We ran HSE06 on an O dangling bond (backed by one Si) with added F near the interface of SiO2 on the polar faces of 4H-SiC (3.3 Å into the amorphous SiO2 from interface 1, the Si face, (0001), of 4H-SiC against SiO2) (remark: one site in one model; the passivant doesn't stay bonded at the defect; the defect moves or rebonds away from this site; its depth differs with its charge) and found that its net spin moment, q = +1 is 1 μ_B, its nearest-neighbor distance of the F atom, to Si, charge state +1 is 1.591 Å, its IAO charge of the F atom, charge state +1 is -0.52 e and its Hirshfeld spin on the main spin-bearing atom, O, q = +1 is 0.87 μ_B.

We ran HSE06 on C on O's site with added H near the interface of amorphous Al2O3 on β-Ga2O3(-201) (3.4 Å into the β-Ga2O3 from interface 1) (remark: one site in one model) and found that its net spin moment, q = 0 is 1 μ_B and its Hirshfeld spin on the main spin-bearing atom, C, q = 0 is 0.55 μ_B.